First-principles data

Q: What does the study of a defect in HSE06 (with r²SCAN's lattice and size correction) give for S on Nb's site in Sr6Nb2O11 (space group P1)?
A: The defect's donor level by HSE06, below the conduction-band bottom is 1.76 eV, the defect's acceptor level by HSE06, above the valence-band top is 3.38 eV and the defect's deepest level by HSE06, from the nearer band edge is 1.76 eV.

Task: estimate the r²SCAN+rVV10 result for a neutral vacant Te site in GaGeTe (space group R-3m, #166) (Te-rich conditions).
Answer: formation energy 2.7 eV